First-principles data

formula  case  theory  remark  result
4H-SiC  pair made of a Si antisite on the C site and H at an interstitial site, lowest-energy configuration for each charge state  DD-r²SCAN  not checked against measurements  P_min (q = -1, E_F at VBM), lowest principal value of the elastic dipole tensor P_ij (P > 0 for expansion) 24.1 eV; intermediate principal value of the elastic dipole tensor (positive = expansive) for charge state -1, Fermi level at the VBM 24.7 eV; largest eigenvalue of the defect force-dipole tensor at charge -1, with the Fermi level at the valence band edge (positive when the defect expands the lattice) 31.8 eV
corundum (Al2O3)  pair made of Y on the Al site and Zn on the Al site, lowest-energy configuration for each charge state  HSE  the supercell may bias an open shell's anisotropy; not checked against measurements  P_min (q = +1, E_F at VBM), lowest principal value of the elastic dipole tensor P_ij (P > 0 for expansion) 27.0 eV; intermediate principal value of the elastic dipole tensor (positive = expansive) for charge state +1, Fermi level at the VBM 30.7 eV; largest eigenvalue of the defect force-dipole tensor at charge +1, with the Fermi level at the valence band edge (positive when the defect expands the lattice) 36.3 eV
baddeleyite-type HfO2  pair made of La on the Hf site and an O vacancy, lowest-energy configuration for each charge state  DD-r²SCAN  not checked against measurements  P_min (q = +1, E_F at VBM), lowest principal value of the elastic dipole tensor P_ij (P > 0 for expansion) 4.9 eV; intermediate principal value of the elastic dipole tensor (positive = expansive) for charge state +1, Fermi level at the VBM 12.6 eV; largest eigenvalue of the defect force-dipole tensor at charge +1, with the Fermi level at the valence band edge (positive when the defect expands the lattice) 17.4 eV